Within RPBE on rescaled r²SCAN geometries, an extra C atom in amorphous Ta36Si14N50 (mean over cells, without zero-point energy) (remark: not checked against measurements; for H in metallic glasses such barriers are mostly above the measured ones; a learned potential made the glass) is found to have an activation energy of permeation (per atom, from diamond) of 2.82 eV.